DFT results

Tl2InN3O6 [C2, monoclinic] by DFT-r2SCAN → bulk modulus B 24 GPa
ScRuPtSn [I-4m2, tetragonal] by DFT-PBEsol → bulk modulus B 181 GPa
MnFe2Si [Fm-3m, cubic] by DFT-PBEsol → bulk modulus B 265 GPa
RuRh7Pt4 [P-3m1, trigonal] by DFT-PBEsol → bulk modulus B 296 GPa